Formula & Case & Method & Result \\
\hline
gaseous BCl3(py)⁺ & doublet, cation of: trichloro(pyridine)boron & ωB97X-D3(BJ) & maximum Cl-B-N angle 116 degrees \\
gaseous BCl2(dmae)⁺ & doublet, cation of: dichloro(2-dimethylaminoethoxy)borane & ωB97X-D3(BJ) & maximum Cl-B-N angle 116 degrees; minimum bond angle θ(Cl–B–O) 90 degrees; maximum Cl-B-O angle 118 degrees; nitrogen–boron–oxygen angle 103 degrees \\
gaseous BCl3(NH3)⁺ & doublet, cation of: amminetrichloroboron & ωB97X-D3(BJ) & maximum Cl-B-N angle 112 degrees \\